First-principles data

When FeCo3Ga2 [Cmmm] is calculated with DFT (r2SCAN), the density of states within about 0.4 eV of the Fermi level is 0.538 states/eV per atom, the spin polarisation near the Fermi level is -21.63 % and the largest spin moment on one atom is 2.989 μB. We ran HSE12 on Sc3Bi2Te [P-3m1] and found that its density of states within about 0.4 eV of the Fermi level is 0.324 states/eV per atom. We ran DFT (r2SCAN) on MnAsTe2 [R-3m] (1 + 1 superlattice) and found that its density of states within about 0.4 eV of the Fermi level is 0.604 states/eV per atom, its spin polarisation near the Fermi level is -44.05 % and its largest spin moment on one atom is 4.142 μB. We ran mBEEF on AlYAg2 [Fm-3m] and found that its density of states within about 0.4 eV of the Fermi level is 0.386 states/eV per atom. We ran DFT (r2SCAN) on Hf2Zr2C [P4mm] (periodic 2/2 multilayer) and found that its density of states within about 0.4 eV of the Fermi level is 1.090 states/eV per atom. We ran r2SCAN+SOC on tetragonal yttrium disilicide and found that its density of states within about 0.4 eV of the Fermi level is 0.412 states/eV per atom. When B2 IrAl is calculated with DFT (r2SCAN) (remark: doubtful: the average over energy may be far from the value at the Fermi level itself, and can even change the other way), the density of states within about 0.4 eV of the Fermi level is 0.329 states/eV per atom. We ran DFT (r2SCAN) on ordered RhAl0.5In0.5 [Fm-3m] (periodic 1/1 multilayer) and found that its density of states within about 0.4 eV of the Fermi level is 0.435 states/eV per atom.